DFT results

At the B3LYP level, TlAsS2 in P21/c (on the r2SCAN+rVV10 structure) (remark: it relaxed far from the starting structure) shows a computed least direct gap of 2.84 eV. Experimentally, it has a band gap of 1.8 eV (lorandite). At the MACE-MPA-0 (a learned potential that was trained on PBE), at its own relaxed structure and not DFT's level, tetragonal LaC2 in I4/mmm shows a formation energy of -0.2 eV per atom. In experiments on it, the formation enthalpy is -17 kcal/mol (298 K).